DFT results

* Mn₂Fe₃Ni₃ [P4/mmm, tetragonal]: r2SCAN meta-GGA formation energy from the elements -0.16 eV/atom
* CuSbTeSe [R3m, rhombohedral], temperature: 300, bands: hse06, doping: 20: r²SCAN's bands fitted to HSE06's (with spin-orbit coupling) band gap Eg used in the calculation (HSE06 including spin–orbit interaction, overlap counted as negative) 0.48 eV
* Ba₄InO [Cmcm, orthorhombic]: optB86b-vdW theoretical density 5.22 g/cm3, decomposition energy ΔEd (compound minus competing phases) 56 meV/atom, density of states at the Fermi level 0.40 per eV per atom
* α-gallium trifluoride(011̄2) surface: r2SCAN meta-GGA ionisation energy 10.11 eV
* MnNi₆Cu [Fm3̄m, cubic]: r2SCAN meta-GGA highest magnetic moment on any atom 3.49 μB, saturation magnetisation μ_0M_s 0.96 T, absolute spin polarisation at the Fermi level 65 %, E(lowest non-FM order) − E(FM) 17 meV per magnetic atom
* Mg₂TaN₃ [C2/m, monoclinic]: r2SCAN meta-GGA shear modulus 149 GPa, Young's modulus of elasticity 358 GPa
* half-Heusler ScNiBi [F4̄3m, cubic], temperature: 300, bands: hse06, carriers: holes, doping: 19: r²SCAN's bands fitted to HSE06's (with spin-orbit coupling) energy gap Eg of the band structure used, at the HSE06+SOC level 0.18 eV
* Ba3BN3 [P212121], temperature: 300: Boltzmann equation in PET-MAD, on a structure that the potential relaxed and DFT didn't MLIP-BTE average phonon linewidth normalized by frequency at room temperature 13.40 %